Simulation summary

trigonal Nb3AlC2N2 (P3m1, no. 156) / OFR2 / density of states N(E) averaged over approximately EF ± 0.4 eV: 0.494 states/eV per atom
orthorhombic La5In3O (Fmmm, no. 69) / LDA / density of states N(E) averaged over approximately EF ± 0.4 eV: 1.058 states/eV per atom
monoclinic MgHf4S8 (C2/m, no. 12) / mTASK / density of states N(E) averaged over approximately EF ± 0.4 eV: 0.314 states/eV per atom
LaPtAs (P63/mmc), neutral Pt vacancy, 24-atom cell / optB88-vdW / density of states N(E) averaged over approximately EF ± 0.4 eV: 0.389 states/eV per atom